According to r2SCAN, A15 Nb3Ir has a shear modulus of 111 GPa and a Young's modulus of 288 GPa.

At the r²SCAN+rVV10 level, the tin telluride SnTe3 (#11) shows an energy of formation of -0.08 eV per atom.